DFT results

Compound  Symmetry  System  Method  Remark  Result
HfPdNi (110) surface  I4mm  4.6 Å film  PET-OMat-S (machine-learned potential)  -  surface energy 1.49 J/m²
TaWV2Se8  Imm2  -  r²SCAN+D3(BJ)  -  a-axis length 3.361 Å; unit-cell edge length b 25.39 Å; cell parameter along the c axis 5.823 Å
Na2Nb2Se3S  P3m1  neutral S self-interstitial (S_{i}), 32-atom cell, from the pure elements  HSE06  -  ΔEf 1.91 eV
MgZn3Se3Te  P3m1  Bi substituting for Te, 1 in 4  r2SCAN  doubtful: the moment doesn't fit the electron count, so bands are partly filled on this k-mesh  net spin magnetisation per cell 0.556 μ_B; maximum site-projected spin moment 0.138 μ_B
Sc4AsSe3  I4/mmm  -  r2SCAN  -  a-axis length 5.463 Å; cell parameter along the c axis 11.00 Å
TaMo7N8  Cm  -  r2SCAN  -  DOS within ~0.4 eV of EF 0.398 states/eV per atom
Cr2In4Se7S  Cm  -  PET-OMat-S (machine-learned potential)  -  mean atomic volume 25.6 A^3/atom
BaNi3Zn2  P6/mmm  neutral Ni antisite on the Zn site (NiZn), 36-atom cell, from the pure elements  r²SCAN+rVV10  -  ΔEf 0.73 eV